DFT results

- NiAl (nickel monoaluminide) (space group Pm-3m), V substituting for Al at the (110) antiphase boundary, displacement vector 1/2[1-11], after lateral displacement from the ideal structure: r2SCAN Bader charge of V at the site nearest the fault plane 0.96 e, d_NN(V), site closest to fault plane 2.435 Å, Q_Bader(V), far from the fault 1.08 e, shortest interatomic distance to V at a site far from the fault 2.444 Å, ΔV_rel at a site remote from the fault plane 1.0 Å³
- Ru (ruthenium) (space group P6_3/mmc), substitutional V solute on the Ru site at a coherent (10-11) twin boundary: r2SCAN net Bader charge on V at the tighter of the fault-plane sites 1.15 e, d_NN(V), tighter site in the fault plane 2.468 Å, Q_Bader(V), far from the fault 1.17 e, shortest interatomic distance to V at a site far from the fault 2.631 Å, ΔV_rel at a site remote from the fault plane -0.3 Å³
- W (tungsten) (space group Im-3m), V substituting for W at the unstable stacking fault for 1/2[1-11] slip on (110): r2SCAN Bader charge of V at the site nearest the fault plane 0.82 e, d_NN(V), site closest to fault plane 2.709 Å, Q_Bader(V), far from the fault 0.86 e, shortest interatomic distance to V at a site far from the fault 2.724 Å, ΔV_rel at a site remote from the fault plane -2.5 Å³
- one V atom on free-standing monolayer 1T-HfS2 with two S vacancies, one in each face and as close as they can be, where it lands: r2SCAN+rVV10 Bader partial charge of vanadium 0.22 e, shortest V–S interatomic distance 2.38 Å, shortest V–Hf interatomic distance 2.77 Å
- one V atom on free-standing monolayer 1H-MoS2 with a vacancy of one Mo and three of its S neighbours (cut from the upper face), where it lands from above: r2SCAN+rVV10 Bader partial charge of vanadium 1.20 e, Hirshfeld spin population of V, N↑ − N↓ 0.75 Bohr magnetons, net spin magnetization 1 Bohr magnetons, shortest V–S interatomic distance 2.30 Å, shortest V–Mo interatomic distance 2.61 Å
- Ir (space group Fm-3m), V on Ir's site at the coherent twin boundary on (111): r2SCAN Bader charge of V at the site nearest the fault plane 1.38 e, d_NN(V), site closest to fault plane 2.676 Å, Q_Bader(V), far from the fault 1.39 e, shortest interatomic distance to V at a site far from the fault 2.682 Å, ΔV_rel at a site remote from the fault plane -1.4 Å³
- (101) face of alpha-cristobalite SiO2 carrying 4.9 hydroxyls per square nanometre as single silanols, V atom (in C6H14O3V; bonded to 3 O, and to O of the surface) of the adsorbed product of the step O-H* + VO(OiPr)3 → O-VO(OiPr)2* + iPrOH, adsorbed at a surface density of 0.61 × 10¹⁴ per cm²: r2SCAN on r2SCAN+rVV10 geometries (remark: the product may have lower forms) Bader atomic charge q(V) in the electronic ground state 2.20 e, Bader charge on core-ionised V, counting the hole's positive charge 1.91 e, Bader electron gain ΔN of the adsorbate in response to core ionization (overestimates the transferred charge) 0.33
- one V atom on free-standing monolayer 1H-MoSe2 with one Se vacancy in the upper face, where it lands from above: r2SCAN+rVV10 Bader partial charge of vanadium 0.87 e, Hirshfeld spin population of V, N↑ − N↓ 1.85 Bohr magnetons, net spin magnetization 1 Bohr magnetons, shortest V–Mo interatomic distance 2.56 Å, shortest V–Se interatomic distance 2.83 Å
- Au (gold) (space group Fm-3m), vanadium replacing gold at the intrinsic stacking fault on the (111) plane: r2SCAN (remark: an electronic state is unsure) Bader charge of V at the site nearest the fault plane 1.27 e, d_NN(V), site closest to fault plane 2.876 Å, Q_Bader(V), far from the fault 1.26 e, shortest interatomic distance to V at a site far from the fault 2.877 Å, ΔV_rel at a site remote from the fault plane -1.8 Å³
- single V atom on S-deficient freestanding monolayer 1H-WS2, one S atom removed from the top surface, at its adsorption site for approach from above: r2SCAN+rVV10 Bader partial charge of vanadium 0.92 e, Hirshfeld spin population of V, N↑ − N↓ 1.57 Bohr magnetons, net spin magnetization 1 Bohr magnetons, shortest V–W interatomic distance 2.56 Å, shortest V–S interatomic distance 2.71 Å
- single V atom on Se-deficient freestanding monolayer 1H-WSe2, one Se atom removed from the top surface, adsorption site on approach from below: r2SCAN+rVV10 Bader partial charge of vanadium 0.98 e, Hirshfeld spin population of V, N↑ − N↓ 3.17 Bohr magnetons, net spin magnetization 3 Bohr magnetons, shortest V–Se interatomic distance 2.44 Å, shortest V–W interatomic distance 3.13 Å
- interstitial V in amorphous Ru50Ta50, initially placed in the largest voids and relaxed, averaged over sites: r2SCAN (remark: a learned potential made the glass) net Bader charge on V at the saddle point of the lowest-barrier jump 0.67 e, Bader volume of V at the saddle point of the lowest-barrier hop 11.3 Å³, magnetic moment on V at the transition state for the lowest-energy-barrier hop 0.2 Bohr magnetons, d_min(V–X), X = any atom, at the lowest-energy-barrier saddle point 2.29 Å